Calculated properties

CdMgSSe in Pmm2, P substituting for S, 1 in 8 by r²SCAN -> substitution energy E_sub 2.96 eV
ordered Sn0.125Si0.375Ge0.5 in P3m1, #156, substitutional As impurity at the Ge site (site 2 of 4), substituted fraction x = 1/16 by r²SCAN (remark: doubtful: it includes the strain energy of another functional's geometry) -> substitution energy E_sub 0.03 eV
MgTa2O6 in P42/mnm, Hf substituting for Ta, 1 in 8 by PET-OMat-S (machine-learned potential) -> substitution energy E_sub 0.17 eV
TaN in P6_3/mmc, #194, substitutional P impurity at the N site, substituted fraction x = 1/18 by LAK (remark: doubtful: it includes the strain energy of another functional's geometry) -> substitution energy E_sub 4.03 eV
ordered Hf0.5Zr0.5H2 in Imma, #74, substitutional Nb impurity at the Zr site (site 2 of 2), substituted fraction x = 1/4 by r²SCAN -> substitution energy E_sub 1.36 eV
Al3Ga2InN6 in P3m1, #156, substitutional Fe impurity at the Ga site (site 1 of 2), substituted fraction x = 1/6 by PBEsol (remark: doubtful) -> substitution energy E_sub 2.05 eV
ordered Mg0.5Zn0.5SnO3 in R3, #146, substitutional Bi impurity at the Sn site (site 2 of 2), substituted fraction x = 1/8 by PBEsol -> substitution energy E_sub 2.80 eV
WSSe in P-3m1, #164, substitutional As impurity at the Se site, substituted fraction x = 1/8 by MACE-MPA-0+D3(BJ) (machine-learned potential) -> substitution energy E_sub 1.12 eV